At the PBE0-D3(BJ)//ωB97X-D3(BJ) level, the gas-phase dissociative ionization e⁻ + MoOCl(OiPr) → MoO(OiPr)⁺ + Cl + 2 e⁻ (remark: not checked against measurements) shows a thermochemical threshold at 0 K of 11.84 eV. According to DFT-HSE06, the N_O defect in a-In-Ga-Zn-O with a cation ratio of In:Ga:Zn = 4:1:1 (4-fold O site, pre-defect In–O distances 2.14/2.18/2.24/2.40 Å) (remark: a learned potential made the glass; not checked against measurements, and a related check on crystals missed; one site in one model) has an energy of the oxygen vacancy filling reaction with half a molecule of N2 (defect charge 0 unfilled and -1 filled, Fermi level at the conduction band minimum, negative if favoured) of 0.87 eV and an energy of the oxygen vacancy filling reaction with half a molecule of N2 (defect charge +2 unfilled and -1 filled, Fermi level at the conduction band minimum, negative if favoured) of 0.48 eV. At the RPBE + a wind-force scattering model level, the exchange of a host Ru atom with a neighboring Ru vacancy in elemental ruthenium (P6_3/mmc, #194) (jump vector (1, 1, 0) in fractional coordinates, jump length 2.7 Å) (remark: the same calculation in r2SCAN missed its lab check; its sign is often wrong in transition metals) shows an electromigration wind-force coefficient K, Z*_wind × ρ, with j parallel to the jump vector (negative = force in the direction of electron flow) of 132 μΩ cm. At the DFT-r2SCAN level, tantalum(III) nitride (P-6m2, #187) (WC-type phase, preloaded to 2 GPa in hydrostatic tension, then stretched along [2-1-10], other stresses kept at their preload values, stress and strain measured from the preloaded state) shows a volumetric strain at a tensile strain of 15% of 9.0 %, a volumetric strain at a tensile strain of 17.5% of 10.3 %, a volumetric strain at a tensile strain of 20% of 11.7 %, a volumetric strain at a tensile strain of 22.5% of 12.8 %, a volumetric strain at a tensile strain of 25% of 13.6 % and a volumetric strain at a tensile strain of 27.5% of 14.4 %. According to r²SCAN+rVV10, the etch step (*Si)3Si• + CH2F2(g) → (*Si)3SiF + CH2F(g) (the dangling bond taking F from CH2F2) on H-terminated Si(111) (one H per surface Si atom) (A_cell = 1.15 nm²) (remark: this method missed its lab check on barriers; semilocal DFT tends to lower or remove radicals' barriers) has an E_act (adsorbed reactants → TS) of 0.97 eV, an ETS (relative to separated reactants) of 0.79 eV, a reverse activation energy relative to the adsorbed products of 1.60 eV and a ΔE_overall (maximum of later-state minus earlier-state energy, incl. desorption) of 0.97 eV. According to r²SCAN ΔSCF, an O atom (neighbours Ga at 1.90 Å (which has 4 O), Ga at 1.90 Å (5 O), Ga at 2.12 Å (5 O), Zn at 2.14 Å (4 O); 3.09 Å from the defect) at an O vacancy (charge +2; the missing O was bonded to 3 Ga and 1 Zn; nearest metals Ga at 2.1 Å, Ga at 2.3 Å, Ga at 2.8 Å, Zn at 2.9 Å and Ga at 3.1 Å) in amorphous Ga-Zn mixed oxide with a molar Ga-to-Zn ratio of 5:1 (remark: not checked against measurements; a learned potential made the glass; includes a lasting rearrangement of the glass; without the cell's charged background, about 0.2 eV higher per unit of positive charge) has an oxygen 1s core-level binding energy minus its mean value in the film without defects of 0.32 eV. According to r²SCAN + transition-state theory with a kT/h prefactor, oxygen vacancy (V_O) close to the interface between amorphous Al2O3 and amorphous InGaZn4O7 (1.9 Å into the amorphous Al2O3 from interface 1, total charge +2, reaction: H in the O vacancy + H on a nearby anion → the vacancy + H2) (remark: one path at one site in one model; the reactants have a lower arrangement; not checked against measurements) has a log10 of the forward rate constant (s⁻¹) from the ZPE-corrected barrier at 125 °C of 8.2 and a log10 of the forward rate constant (s⁻¹) from the ZPE-corrected barrier at 400 °C of 10.4. According to HSE06-D3//r²SCAN+rVV10, hexafluoroacetylacetone (enol) adsorbed on hydroxylated wurtzite ZnO(10-10), with 3.0 terminal OH, 3.0 bridging OH and 3.0 H2O per nm² (coverage 0.75 per nm², reacted: split into C5HO2F6 (on Zn) and H (on O), 1 O-H bond opened) (remark: not checked against measurements; other products may be lower) has a reactive adsorption energy from the gas (negative if exothermic) of -1.07 eV. According to DFT-PBEsol, the band of the Ti-F stretch of F bonded to Ti (mixed with the motion of the slab's own bonds; one mode per cell) on fluorinated rutile TiO2(110), with 5.2 terminal F and 5.2 bridging F per nm² (1.1 nm² per periodic cell) (remark: such values missed their lab check in r2SCAN+rVV10; one of several forms of this termination) has an ω_harm of 757 cm-1. At the rev-vdW-DF2 on r²SCAN+rVV10 geometries level, V adatom on a free-standing 1T-HfS2 monolayer with a nearest-neighbour S divacancy across the layer, one vacancy in the top and one in the bottom face (remark: the same calculation in r2SCAN+rVV10 missed its lab check) shows a binding energy at the most stable site, relative to the free atom (positive = bound) of 4.03 eV, a penetration transition-state energy vs. free atom of -2.54 eV, an energy at the most stable site relative to an adatom on the pristine sheet of -0.17 eV and an energy relative to an adatom on the pristine sheet at the transition state for passing through of 1.33 eV. At the ωB97M-V/SMD//B3LYP-D4 level, the oxidation of the Ge–H bond in the germanium cluster model Ge(GeH3)F2-H by HO2⁻ in water (with 3 extra water molecules treated explicitly, 1 mol L⁻¹ etchant, oxidation via a multistep mechanism) (remark: this method missed its lab check; the change with temperature is unreliable; probably too high, as this functional overestimates saddles with a long O-O bond; ωB97M-V's barriers for Ge and SiGe are far above those from measured etch rates) shows a Gibbs free energy barrier at 80 °C (largest rise from the reactants or any preceding minimum, including off-path minima) of 124.2 kJ mol⁻¹ and a log10(k_Eyring/s⁻¹) per bond at 80 °C with 1 mol/L etchant of -5.5. According to DFT-r2SCAN, slip by [010] on (001) in PdSi (Pnma) (between atomic planes 0.88 Å apart, axes b < a < c) (remark: not checked against measurements) has an unstable stacking fault energy γ_usf with in-plane relaxation also allowed of 1280 mJ/m² and a fractional slip displacement at the energy maximum, with lateral as well as normal relaxation of 0.56. At the DFT-r2SCAN level, oxygen vacancy (V_O) close to the interface between amorphous HfO2 and amorphous In3GaZn2O8 (1.2 Å into the amorphous In3GaZn2O8 from interface 1, total charge 0, reaction: the O vacancy + H2 → 2 H on its cations) (remark: one path at one site in one model; only H's modes are counted; not checked against measurements) shows a ΔZPE of the forward barrier for H of -0.040 eV, a zero-point correction to the forward migration or reaction barrier for ²H of -0.028 eV, a ZPE correction to the reverse activation energy (H) of 0.004 eV, a ΔZPE‡_rev (D) of 0.003 eV, a ZPE(final state) − ZPE(initial state), H isotope of -0.044 eV and a ZPE correction to the reaction energy (D) of -0.031 eV. According to DFT (LDA), monoclinic P21/c HfO2 with Si replacing 6.25% of the cations, the Si filling neighbouring cation planes one after another, normal to the polar phase's c axis (σ = 0, Hf30Si2O64 supercell) has a tr(ε^S)/3 (static, relative) of 17.7, a smallest principal static relative permittivity, strain-clamped of 14.8, an intermediate principal value of the clamped static dielectric tensor of 17.8 and a largest principal static dielectric constant at fixed strain of 20.6. At the transition-state theory on optB88-vdW//r²SCAN+rVV10 level, the reaction Zr(NMe2)4 → C8H23N4Zr* + H* (by C-H scission; Zr(NMe2)4 = tetrakis(dimethylamido)zirconium) at a full inhibitor layer of butanethiol (bound by BuSH → C4H9* + S* + ½ H2; 2.7 per nm²), less one molecule per cell, on clean (110) facet of W (1.48 nm² slab cell, gas phase at 10 Pa) (remark: not checked against measurements; from a constrained structure, not a true saddle; its electronic state is in doubt; other bonds change too; the top may be a constrained point on the way into the layer; with estimated vibrations) shows an Arrhenius activation energy of the reaction from the adsorbed state at 250 °C of 0.11 eV and a log10 of the rate constant from the adsorbed state in s⁻¹ at 250 °C of 7.0. At the r²SCAN-D4//PBE0-D3(BJ) level, the gas-phase reaction Al(NEt2)3 + HF → AlF(NEt2)2 + HNEt2 (remark: not checked against measurements) shows a ΔrH(298 K) of -111.1 kJ mol⁻¹.